Simulation summary

DFT-r2SCAN gives low-density a-InGaZnO₄ (5.24 g/cm³) with interstitial F (fluoride site at q = -1, bond lengths F–Zn 2.13 and 2.17 Å, F–In 2.28 Å, EF at the CBM, relative to ½F₂) (remark: a learned potential made the glass; not checked against measurements; one site in one model) a formation energy (charge -1) of -3.12 eV.